Computed values

According to r²SCAN+rVV10, monoclinic GaLa₃Sb (P2₁/m) has a modulus of elasticity in shear of 29.8 GPa, a Young's modulus E of 74.3 GPa, a Poisson's coefficient ν of 0.25, a mass density of 6.33 g/cm³, an incompressibility K of 48.1 GPa and an elastic anisotropy index Aᵁ of 0.39. According to DFT (r2SCAN), orthorhombic AgGa₅Sc₆ (Cmmm) has a modulus of elasticity in shear of 38.6 GPa, a Young's modulus E of 101 GPa, a Poisson's coefficient ν of 0.30, a mass density of 5.31 g/cm³, an incompressibility K of 85.6 GPa and an elastic anisotropy index Aᵁ of 3.5. According to DFT (r2SCAN), monoclinic BeLi₂O₄Si (Pc) has a modulus of elasticity in shear of 79.2 GPa, a Young's modulus E of 193 GPa, a Poisson's coefficient ν of 0.22, a mass density of 2.72 g/cm³, an incompressibility K of 116 GPa and an elastic anisotropy index Aᵁ of 0.21. In experiments on BeLi2O4Si (Pc), the density is 2.688 g/cm³ (liberite). According to DFT (r2SCAN), tetragonal Mg₂Pt₈Sb (P4/mmm) has a modulus of elasticity in shear of 76.2 GPa, a Young's modulus E of 202 GPa, a Poisson's coefficient ν of 0.33, a mass density of 16 g/cm³, an incompressibility K of 194 GPa and an elastic anisotropy index Aᵁ of 0.39. According to r²SCAN+rVV10, monoclinic Cs₄P₂Se₉ (C2/c) has a modulus of elasticity in shear of 6.8 GPa, a Young's modulus E of 17.7 GPa, a Poisson's coefficient ν of 0.30, a mass density of 4.17 g/cm³, an incompressibility K of 14.5 GPa and an elastic anisotropy index Aᵁ of 1.1. According to DFT (r2SCAN), TaGa2 (Cmcm) has a modulus of elasticity in shear of 97.5 GPa, a Young's modulus E of 241 GPa, a Poisson's coefficient ν of 0.24, a mass density of 11.1 g/cm³, an incompressibility K of 151 GPa and an elastic anisotropy index Aᵁ of 0.63. At the DFT (r2SCAN) level, 2-MnP₄ (P-1) shows a modulus of elasticity in shear of 128 GPa, a Young's modulus E of 295 GPa, a Poisson's coefficient ν of 0.16, a mass density of 4.09 g/cm³, an incompressibility K of 142 GPa and an elastic anisotropy index Aᵁ of 0.34. Experimentally, it has a density of 4.065 g/cm³ (triclinic 2-layer (2L), 298 K, X-ray density). At the r²SCAN+rVV10 level, monoclinic SeTa₂Te₂ (C2/m) shows a modulus of elasticity in shear of 30.6 GPa, a Young's modulus E of 75.4 GPa, a Poisson's coefficient ν of 0.23, a mass density of 9.28 g/cm³, an incompressibility K of 37.1 GPa and an elastic anisotropy index Aᵁ of 5.3. According to DFT (r2SCAN), tetragonal Sn₂TiV₅ (P-4m2) has a modulus of elasticity in shear of 61.9 GPa, a Young's modulus E of 158 GPa, a Poisson's coefficient ν of 0.27, a mass density of 6.90 g/cm³, an incompressibility K of 117 GPa and an elastic anisotropy index Aᵁ of 0.27. According to DFT (r2SCAN), tetragonal Al₂SSi (I-42d) has a modulus of elasticity in shear of 38.4 GPa, a Young's modulus E of 97.7 GPa, a Poisson's coefficient ν of 0.27, a mass density of 2.19 g/cm³, an incompressibility K of 71.5 GPa and an elastic anisotropy index Aᵁ of 0.62. According to r²SCAN+rVV10, Bi4V2O11 (P1) has a modulus of elasticity in shear of 17.4 GPa, a Young's modulus E of 44.3 GPa, a Poisson's coefficient ν of 0.27, a mass density of 6.43 g/cm³, an incompressibility K of 31.0 GPa and an elastic anisotropy index Aᵁ of 1.1. At the DFT (r2SCAN) level, tetragonal La₂MgPd₄Zn₃ (P-4m2) shows a modulus of elasticity in shear of 20.7 GPa, a Young's modulus E of 57.7 GPa, a Poisson's coefficient ν of 0.39, a mass density of 7.78 g/cm³, an incompressibility K of 91.1 GPa and an elastic anisotropy index Aᵁ of 0.19. According to DFT (r2SCAN), hexagonal STi (P6₃/mmc) has a modulus of elasticity in shear of 82.2 GPa, a Young's modulus E of 208 GPa, a Poisson's coefficient ν of 0.26, a mass density of 4.48 g/cm³, an incompressibility K of 143 GPa and an elastic anisotropy index Aᵁ of 2.5. Measurements on it find a density of 4.46 g/cm³ (hexagonal, theoretical density). According to DFT (r2SCAN), LaCoRhSn2 (P4/nmm) has a modulus of elasticity in shear of 41.9 GPa, a Young's modulus E of 110 GPa, a Poisson's coefficient ν of 0.31, a mass density of 8.48 g/cm³, an incompressibility K of 96.3 GPa and an elastic anisotropy index Aᵁ of 0.19. At the r²SCAN+U level, monoclinic FeNbO₄ (P2/c) shows a modulus of elasticity in shear of 79.2 GPa, a Young's modulus E of 210 GPa, a Poisson's coefficient ν of 0.33, a mass density of 5.38 g/cm³, an incompressibility K of 200 GPa and an elastic anisotropy index Aᵁ of 0.31. According to DFT (r2SCAN), rhombohedral As₃PSe₄Y₈ (R-3m) has a modulus of elasticity in shear of 53.5 GPa, a Young's modulus E of 132 GPa, a Poisson's coefficient ν of 0.23, a mass density of 5.51 g/cm³, an incompressibility K of 81.6 GPa and an elastic anisotropy index Aᵁ of 0.73.